the TiRh3Al2(001) surface (Cmmm) (sites: 2) was studied in RPA, on RPBE's structures, where its E_ads^RPA(CO) equals -0.63 eV. The (0001) surface of Pt3Ag (R-3m) was studied in RPA, on RPBE's structures, where its E_ads^RPA(CO) equals -1.25 eV. Within RPA, on RPBE's structures, the (100) surface of PdSbP (P213) (sites: 2) is found to have an E_ads^RPA(CO) of -0.03 eV. Within RPA, on RPBE's structures, the Pd3B2(01-12) surface (R-3c) (sites: 1) is found to have an E_ads^RPA(CO) of -0.70 eV. The (0001) surface of La2Pt6Si (P-3m1) was studied in RPA, on RPBE's structures, where its E_ads^RPA(CO) equals -0.58 eV. The (001) surface of Sc2Ru3RhAl4 (Amm2) (sites: 2) was studied in RPA, on RPBE's structures, where its E_ads^RPA(CO) equals -0.11 eV. Within RPA, on RPBE's structures, the TiCuAl2(111) surface (P4/mmm) (sites: 2) is found to have an E_ads^RPA(CO) of -1.19 eV. The (010) surface of Mg5NbRh4 (Cmmm) (sites: 2) was studied in RPA, on RPBE's structures, where its E_ads^RPA(CO) equals -0.16 eV. Within the study of adsorption in the RPA (on RPBE's orbitals and r²SCAN+rVV10's structures), the (10-1) face of AgBi2O2(PO4) (P21) (sites: 1) is found to have an E_ads^RPA(CO) of -0.59 eV. Within RPA, on RPBE's structures, the PtGaSi(111) surface (F-43m) (sites: 2) is found to have an E_ads^RPA(CO) of -0.18 eV. Within RPA, on RPBE's structures, the (100) surface of Ti7WN8 (Fm-3m) is found to have an E_ads^RPA(CO) of -1.26 eV. the TiZnAl2(111) surface (P4/mmm) (sites: 2) was studied in RPA, on RPBE's structures, where its E_ads^RPA(CO) equals -1.20 eV. the Nb3N2(001) surface (I4/mmm) (sites: 1) was studied in RPA, on RPBE's structures, where its E_ads^RPA(CO) equals -0.56 eV.